Relaxed structures from a DFT study of the ligand transfer F* + BCl3 → Cl* + BFCl2, which hands Cl to a top Al atom (originally bonded to 2 O and 2 F; already with 1 Cl in place of as many F) on fluorinated α-Al2O3(0001), with 10.2 F per nm²

They can include metastable forms and reference structures, such as a clean host or a free molecule. Learned potentials proposed many of the starting structures, and made any amorphous part.

A slab (Al56Cl2F26O70), relaxed in r2SCAN+rVV10 with the first 42 atoms held:
154
Lattice="12.5758 0 0 -6.2879 10.891 0 0 0 27.5" pbc="T T F"
F 8.126 1.446 6.001
F 3.639 3.002 6.001
F -0.848 4.56 6
F 7.23 6.113 6.001
F 2.74 7.672 6
F -1.755 9.225 6
F 6.331 10.783 6
Al 0.031 0.167 7.603
Al 8.114 1.724 7.604
Al 3.624 3.28 7.603
Al -0.867 4.836 7.604
Al 7.217 6.391 7.604
Al 2.726 7.947 7.604
Al -1.766 9.503 7.603
F 8.436 0.029 8.319
F 3.944 1.584 8.319
F -0.547 3.14 8.318
F 7.538 4.697 8.318
F 3.046 6.253 8.318
F -1.445 7.808 8.318
F 6.639 9.364 8.318
O 11.106 0.622 8.385
O 1.325 1.072 8.357
O 6.614 2.178 8.385
O 9.409 2.628 8.357
O 2.123 3.734 8.385
O 4.918 4.184 8.357
O -2.368 5.29 8.385
O 0.427 5.74 8.357
O 5.716 6.846 8.385
O -4.065 7.295 8.357
O 1.225 8.402 8.385
O 4.02 8.852 8.357
O -3.267 9.957 8.384
O -0.472 10.407 8.357
Al 5.508 1.033 9.221
Al 1.017 2.589 9.221
Al 9.102 4.145 9.221
Al 4.61 5.701 9.221
Al 0.118 7.257 9.221
Al -4.372 8.813 9.221
Al 3.712 10.369 9.221
Al 2.665 0.471 9.543
Al 10.741 2.023 9.549
Al 6.259 3.58 9.544
Al 1.763 5.138 9.542
Al -2.728 6.693 9.542
Al 5.357 8.249 9.541
Al 0.869 9.809 9.538
O -0.267 8.675 10.45
O 4.283 0.116 10.455
O 6.817 0.527 10.484
O 9.611 0.9 10.477
O -0.198 1.663 10.485
O 2.318 2.09 10.504
O 5.123 2.455 10.468
O 7.883 3.22 10.47
O 10.417 3.631 10.495
O 0.626 4.007 10.482
O 3.379 4.773 10.468
O 5.916 5.197 10.48
O 8.713 5.564 10.469
O -1.099 6.326 10.463
O 1.423 6.74 10.482
O 4.219 7.122 10.462
O 6.984 7.895 10.466
O -3.073 8.312 10.475
O 2.498 9.45 10.459
O 5.019 9.863 10.487
O -4.763 10.248 10.477
Al 0.008 0.005 11.3
Al 8.092 1.564 11.323
Al 3.626 3.123 11.301
Al -0.888 4.683 11.301
Al 7.199 6.232 11.297
Al 2.705 7.794 11.288
Al -1.774 9.348 11.266
Al 5.38 1.029 11.831
Al 0.896 2.587 11.809
Al 8.946 4.135 11.829
Al 4.483 5.705 11.81
Al -0.012 7.251 11.817
Al -4.499 8.81 11.818
Al 3.571 10.365 11.824
O 11.157 0.516 12.641
O 6.666 2.052 12.641
O 9.18 2.486 12.647
O 4.681 4.065 12.615
O -2.322 5.168 12.626
O 2.978 6.368 12.642
O 5.768 6.744 12.618
O 8.288 7.147 12.636
O -1.559 7.902 12.58
O 1.306 8.287 12.573
O 3.81 8.711 12.641
O 6.563 9.482 12.65
O -3.219 9.856 12.626
O -0.7 10.261 12.606
O 8.349 0.132 12.665
O 1.115 0.964 12.732
O 3.866 1.694 12.656
O -0.593 3.229 12.729
O 2.135 3.611 12.712
O 7.444 4.797 12.664
O 0.201 5.586 12.66
Al 2.817 0.541 13.626
Al 10.749 2.123 13.575
Al 6.295 3.662 13.646
Al 1.852 5.284 13.58
Al -2.661 6.794 13.564
Al 5.421 8.337 13.577
Al 0.923 9.864 13.559
Al -1.897 9.298 13.838
Al 7.889 1.519 13.949
Al 3.564 3.138 13.908
Al -1.045 4.714 13.908
Al 7.074 6.228 13.885
Al 2.581 7.785 13.883
Al 6.17 10.864 13.89
F -0.276 8.707 14.508
F 5.091 2.726 14.694
O 10.457 3.535 14.747
O 5.967 5.127 14.747
O -1.325 6.239 14.748
O 1.454 6.678 14.721
O 6.776 7.756 14.747
O -3.025 8.189 14.702
O 2.291 9.289 14.749
O 5.067 9.744 14.739
O 6.855 0.321 14.787
F 9.528 1.009 14.801
O -0.472 1.474 14.827
O 2.468 1.962 14.809
O 7.68 3.066 14.777
O 3.158 4.651 14.77
F 8.635 5.674 14.809
F 4.156 7.237 14.793
F -4.831 10.356 14.815
O -2.17 10.762 14.807
Al 0.877 2.464 15.011
F 0.516 4.146 14.956
Al 8.95 3.986 15.529
Al 4.464 5.543 15.532
Al -4.504 8.651 15.503
Al 3.561 10.198 15.509
Al -0.026 7.059 15.684
Al 5.488 0.172 15.919
F 8.968 4.237 17.138
F 4.423 5.838 17.133
F 0.145 6.162 17.061
F -4.525 8.928 17.109
Cl -0.508 9.076 17.075
F 3.555 10.489 17.113
Cl 5.269 1.569 17.453
